First-principles data

When CsGaSbH in P3m1 is calculated with r2SCAN, the mass density is 4.741 g/cc, the average nearest-neighbour interatomic distance is 2.195 Å, the a-axis lattice constant is 4.439 Å, the lattice constant c is 6.679 Å and the ⟨dNN⟩ (Sb site, 3-fold coordination) is 2.704 Å.
When Mo3PtGeSi3 in P4mm, #99 is calculated with r2SCAN, the mass density is 9.361 g/cc, the average nearest-neighbour interatomic distance is 2.612 Å, the a-axis lattice constant is 3.098 Å, the lattice constant c is 11.83 Å and the ⟨dNN⟩ (Mo site, 14-fold coordination) is 2.812 Å.
We ran r2SCAN on Ti2VC2Si in P3m1, #156 and found that its mass density is 4.805 g/cc, its average nearest-neighbour interatomic distance is 2.171 Å, its a-axis lattice constant is 3.026 Å, its lattice constant c is 17.33 Å and its mean distance between the V site and its first-shell neighbors is 2.085 Å.
When K2MgI4 in I4/mmm, #139 is calculated with r2SCAN, the mass density is 3.427 g/cc, the average nearest-neighbour interatomic distance is 3.067 Å, the a-axis lattice constant is 5.795 Å, the lattice constant c is 17.61 Å and the ⟨dNN⟩ (K site, 9-fold coordination) is 3.897 Å.
We ran r2SCAN on CsLaSe2 in P-3m1, #164 and found that its mass density is 4.846 g/cc, its average nearest-neighbour interatomic distance is 3.208 Å, its a-axis lattice constant is 4.452 Å, its lattice constant c is 8.578 Å and its ⟨dNN⟩ (La site, 6-fold coordination) is 3.045 Å.
We ran r2SCAN on C15 NbCo2 ((001)-plane biaxial strain: +2%) and found that its mass density is 9.213 g/cc, its average nearest-neighbour interatomic distance is 2.488 Å, its shortest Nb nearest-neighbour distance is 2.738 Å, its longest Nb–neighbour distance in the first coordination sphere is 2.912 Å and its εzz (z normal to the (001) plane) is -1.751 %.
When Ta4TiN5 in P-6m2, #187 is calculated with r2SCAN, the mass density is 13.22 g/cc, the average nearest-neighbour interatomic distance is 2.203 Å, the a-axis lattice constant is 2.931 Å, the lattice constant c is 14.22 Å and the ⟨dNN⟩ (Ti site, 6-fold coordination) is 2.185 Å.
When Li2MgPbSe4 in I-4, #82 is calculated with HSE06, the mass density is 4.400 g/cc, the average nearest-neighbour interatomic distance is 2.562 Å, the a-axis lattice constant is 6.006 Å, the lattice constant c is 11.74 Å and the ⟨dNN⟩ (Pb site, 4-fold coordination) is 2.629 Å.
When Y5Mg in P-6m2, #187 is calculated with r2SCAN, the mass density is 4.029 g/cc, the average nearest-neighbour interatomic distance is 3.483 Å, the a-axis lattice constant is 3.639 Å, the lattice constant c is 16.85 Å and the ⟨dNN⟩ (Y site, 12-fold coordination) is 3.582 Å.
We ran r2SCAN on NbRu3 in Pmm2, #25 and found that its mass density is 11.32 g/cc, its average nearest-neighbour interatomic distance is 2.683 Å, its a-axis lattice constant is 2.834 Å, its lattice constant b is 4.364 Å, its lattice constant c is 4.698 Å and its minimum pair distance r_min around Ru sites is 2.676 Å.
We ran r2SCAN on Ba2Nb2O7 in C2/m, #12 (under 12 GPa) and found that its mass density is 6.045 g/cc, its average nearest-neighbour interatomic distance is 1.961 Å, its shortest O nearest-neighbour distance is 1.816 Å, its longest O–neighbour distance in the first coordination sphere is 2.008 Å and its volumetric strain is -29.98 %.
We ran r2SCAN on Ga5AgS8 in F-43m, #216 and found that its mass density is 4.389 g/cc, its average nearest-neighbour interatomic distance is 2.377 Å, its a-axis lattice constant is 10.26 Å and its mean distance between the Ga site and its first-shell neighbors is 2.457 Å.
When ordered FrAu3Se0.5S1.5 in Cm, #8 is calculated with PBEsol, the mass density is 8.422 g/cc, the average nearest-neighbour interatomic distance is 2.553 Å, the a-axis lattice constant is 15.15 Å, the lattice constant b is 6.186 Å, the lattice constant c is 10.71 Å and the cell angle beta (conventional cell) is 134.9 °.
We ran r2SCAN on LaW2Al4 in I4/mmm, #139 and found that its mass density is 8.110 g/cc, its average nearest-neighbour interatomic distance is 2.704 Å, its a-axis lattice constant is 6.839 Å, its lattice constant c is 5.380 Å and its ⟨dNN⟩ (W site, 10-fold coordination) is 2.794 Å.
We ran r2SCAN on CaAgAs in P6_3mc, #186 and found that its mass density is 5.548 g/cc, its average nearest-neighbour interatomic distance is 2.767 Å, its a-axis lattice constant is 4.464 Å, its lattice constant c is 7.729 Å and its ⟨dNN⟩ (As site, 10-fold coordination) is 3.069 Å.
We ran PBEsol on WAl in Fd-3m, #227 and found that its mass density is 11.73 g/cc, its average nearest-neighbour interatomic distance is 2.686 Å, its a-axis lattice constant is 6.203 Å and its minimum pair distance r_min around W sites is 2.686 Å.